When the (100) surface of TaGeSb [P4/nmm] (9.3 Å film) is calculated with HSE06 (remark: doubtful: it includes the strain energy of another functional's geometry), the surface energy is 1.66 J/m².